Calculations on NiAu4Ag (space group P4/mmm) with GGA-PBEsol yield a lowest optical phonon at the zone centre (negative if imaginary) of 50.98 cm⁻¹.

With GGA-PBEsol, we obtain for NiCuIn4 (space group P4/mmm) a lowest optical phonon at the zone centre (negative if imaginary) of 74.50 cm⁻¹.